orthorhombic Ca2RuP4 (Pbca)
functional: DFT (r2SCAN)
elastic tensor component C11: 230 GPa
elastic tensor component C12: 40.1 GPa
elastic tensor component C13: 24.7 GPa
elastic tensor component C22: 217 GPa
elastic tensor component C23: 37.2 GPa
elastic tensor component C33: 167 GPa

cubic Cu3MoTe4 (P-43m)
functional: r2SCAN+rVV10
elastic tensor component C11: 49.2 GPa
elastic tensor component C12: 21.3 GPa
elastic tensor component C44: 22.2 GPa

trigonal Zr2In9 (P-3m1)
functional: DFT (r2SCAN)
elastic tensor component C11: 111 GPa
elastic tensor component C12: 52.7 GPa
elastic tensor component C13: 43.9 GPa
elastic tensor component C33: 73.9 GPa
elastic tensor component C44: 26.4 GPa
elastic tensor component C14: 3.8 GPa

orthorhombic Mo3Mn3B8 (Pmm2)
functional: DFT (r2SCAN)
elastic tensor component C11: 573 GPa
elastic tensor component C12: 140 GPa
elastic tensor component C13: 141 GPa
elastic tensor component C22: 457 GPa
elastic tensor component C23: 145 GPa
elastic tensor component C33: 524 GPa

monoclinic PtGeS4 (P2/m)
functional: r2SCAN+rVV10
elastic tensor component C46: -4.1 GPa

monoclinic Pt2SnSe6 (C2/m)
functional: r2SCAN+rVV10
elastic tensor component C44: 47.1 GPa
elastic tensor component C55: 14.2 GPa
elastic tensor component C66: 11.6 GPa
elastic tensor component C15: 1.7 GPa
elastic tensor component C25: 2.9 GPa
elastic tensor component C35: 17.3 GPa

YPS4 (P21/c)
functional: r2SCAN+rVV10
elastic tensor component C46: -6.8 GPa

CuSnIrS4 (Imma)
functional: DFT (r2SCAN)
elastic tensor component C44: 59.3 GPa
elastic tensor component C55: 54.6 GPa
elastic tensor component C66: 41.2 GPa

monoclinic Sr2YMoO6 (C2/m)
functional: r2SCAN+U
elastic tensor component C11: 247 GPa
elastic tensor component C12: 79.1 GPa
elastic tensor component C13: 115 GPa
elastic tensor component C22: 240 GPa
elastic tensor component C23: 102 GPa
elastic tensor component C33: 245 GPa

orthorhombic ytterbium(II) chloride (Pbca)
functional: DFT (r2SCAN)
elastic tensor component C44: 21.7 GPa
elastic tensor component C55: 16.9 GPa
elastic tensor component C66: 15.6 GPa

orthorhombic Y4Au3Zn (Pmm2)
functional: DFT (r2SCAN)
remark: elastically unstable
elastic tensor component C44: 35.9 GPa
elastic tensor component C55: -9.3 GPa
elastic tensor component C66: 41.8 GPa

triclinic Sr7V4Te12O41 (P-1)
functional: DFT (r2SCAN)
elastic tensor component C44: 20.1 GPa
elastic tensor component C55: 28.1 GPa
elastic tensor component C66: 12.3 GPa
elastic tensor component C14: -1.5 GPa
elastic tensor component C15: 0.2 GPa
elastic tensor component C16: -0.6 GPa

CaPdSeO6 (P312)
functional: DFT (r2SCAN)
elastic tensor component C11: 272 GPa
elastic tensor component C12: 124 GPa
elastic tensor component C13: 65.0 GPa
elastic tensor component C33: 135 GPa
elastic tensor component C44: 49.7 GPa
elastic tensor component C15: -12.0 GPa

orthorhombic CuVS3 (Pnma)
functional: DFT (r2SCAN)
elastic tensor component C11: 73.5 GPa
elastic tensor component C12: 38.2 GPa
elastic tensor component C13: 33.4 GPa
elastic tensor component C22: 137 GPa
elastic tensor component C23: 23.1 GPa
elastic tensor component C33: 70.4 GPa

tetragonal LaScSn6 (P4/mmm)
functional: DFT (r2SCAN)
elastic tensor component C11: 72.4 GPa
elastic tensor component C12: 55.7 GPa
elastic tensor component C13: 54.8 GPa
elastic tensor component C33: 75.8 GPa
elastic tensor component C44: 28.2 GPa
elastic tensor component C66: 26.9 GPa

tetragonal Sc2ZnGe2 (P4/mbm)
functional: DFT (r2SCAN)
elastic tensor component C11: 140 GPa
elastic tensor component C12: 69.1 GPa
elastic tensor component C13: 68.4 GPa
elastic tensor component C33: 164 GPa
elastic tensor component C44: 85.4 GPa
elastic tensor component C66: 72.6 GPa

orthorhombic Sr3Au4Ga4 (Immm)
functional: DFT (r2SCAN)
elastic tensor component C44: 18.3 GPa
elastic tensor component C55: 27.9 GPa
elastic tensor component C66: 20.9 GPa

tetragonal Y2NiPtC (P4/mmm)
functional: DFT (r2SCAN)
elastic tensor component C11: 225 GPa
elastic tensor component C12: 66.2 GPa
elastic tensor component C13: 66.3 GPa
elastic tensor component C33: 324 GPa
elastic tensor component C44: 36.8 GPa
elastic tensor component C66: 54.8 GPa

orthorhombic Ni5Ga3Ge2 (Cmcm)
functional: DFT (r2SCAN)
elastic tensor component C44: 76.3 GPa
elastic tensor component C55: 79.1 GPa
elastic tensor component C66: 79.6 GPa

orthorhombic Ca2CuIrN2 (Pmmm)
functional: DFT (r2SCAN)
elastic tensor component C44: 44.7 GPa
elastic tensor component C55: 31.3 GPa
elastic tensor component C66: 29.1 GPa

tetragonal ScNb2Ni9 (P4/mmm)
functional: DFT (r2SCAN)
elastic tensor component C11: 279 GPa
elastic tensor component C12: 164 GPa
elastic tensor component C13: 164 GPa
elastic tensor component C33: 272 GPa
elastic tensor component C44: 71.7 GPa
elastic tensor component C66: 60.6 GPa

trigonal Sr2NiCu3Si2 (P3m1)
functional: DFT (r2SCAN)
elastic tensor component C11: 188 GPa
elastic tensor component C12: 61.0 GPa
elastic tensor component C13: 20.2 GPa
elastic tensor component C33: 119 GPa
elastic tensor component C44: 16.0 GPa
elastic tensor component C14: 1.4 GPa

triclinic La4Zr3O12 (P1)
functional: DFT (r2SCAN)
elastic tensor component C45: -1.0 GPa
elastic tensor component C46: 1.4 GPa
elastic tensor component C56: 3.0 GPa

hexagonal Zr6NiSe2 (P-62m)
functional: DFT (r2SCAN)
elastic tensor component C11: 214 GPa
elastic tensor component C12: 81.4 GPa
elastic tensor component C13: 88.7 GPa
elastic tensor component C33: 203 GPa
elastic tensor component C44: 75.1 GPa